Ti12Mo4N15 (space group Fmm2) by DFT (r2SCAN) → enthalpy of formation -1.57 eV/atom
CuAu4 (space group R-3m, no. 166), (01-15) facet by DFT (r2SCAN) → vacuum work function 5.12 eV
Li2C5O5·2H2O (space group C2/c), (10-1) surface by r²SCAN+rVV10 → surface energy γ 0.26 J m-2
Ba2SrBi6Ta6O27 (space group Immm, no. 71), (0 1 3) facet by DFT (r2SCAN) → surface energy γ 1.04 J m-2
MgB12H12 (space group R3) by DFT (r2SCAN) → modulus of elasticity in shear 12 GPa, E-modulus 30 GPa
BeSiN2 (space group Pca2_1, no. 29) by DFT (r2SCAN) → interband spacing to the next-higher band at the electron band edge 0.67 eV, minimum splitting between the top two valence bands near the VBM 0.19 eV, hole effective mass in the lightest direction 0.64 m0, effective hole mass mh* along the direction of largest mass 7.63 m0, magnitude of the exchange splitting of the valence band edge 0.00 eV, vertical energy spacing from the valence band edge to the next band below 0.66 eV
La2PaO3Te2 (space group P4/nmm, no. 129) by DFT (r2SCAN) → mean atomic volume 21.9 A^3/atom
Hf3Re2In (space group P4/mmm, no. 123), (0 0 1) facet by DFT (r2SCAN) → surface energy γ 1.45 J m-2
Zr4Tl2C3 (space group R-3m, no. 166) by DFT (r2SCAN) → ρ_calc 8.68 g/cm3, cohesive energy (E_coh) 6.29 eV/atom, density of states at the Fermi level 0.34 per eV per atom
Cd(NH3)4C2O4 (space group P-1) by hybrid DFT (HSE06) → computed minimum direct energy gap 5.06 eV, computed electronic band gap Eg with SOC included 4.84 eV
SrCdB2O5 (space group C2/c, no. 15), (1 1 1) facet by DFT (r2SCAN) → surface energy γ 0.81 J m-2
Ruddlesden-Popper Sr3Fe2O6 (space group I4/mmm) by r²SCAN+U → maximum local moment m_max 3.73 Bohr magnetons, Js 0.00 T, energy of the lowest non-ferromagnetic order relative to the ferromagnetic state -203 meV per magnetic atom